Calculated properties

1. Hf(NMe2)4 adsorbed on bare monoclinic WO3(001), coverage 0.92 per nm², intact: r2SCAN+rVV10 (remark: the gap nearly closes, so it's sensitive to the cell and method) shortest bond from adsorbate N to surface W 2.41 angstrom, shortest bond from adsorbate Hf to surface O 2.18 angstrom, maximum adsorption-induced Hf–N bond length change 0.241 angstrom, maximum adsorption-induced C–N bond length change 0.040 angstrom, maximum adsorption-induced C–H bond length change -0.012 angstrom
2. Ti(NMe2)4 adsorbed on bare W(110), coverage 0.88 per nm², intact: rev-vdW-DF2 (remark: at best metastable, as a reacted form is lower in r2SCAN+rVV10) shortest bond from adsorbate N to surface W 2.24 angstrom
3. NH3 + bare WC(0001) (W-terminated) system, associative (non-dissociative) adsorption at 1.14 nm⁻²: vdW-DF2 shortest bond from adsorbate N to surface W 2.37 angstrom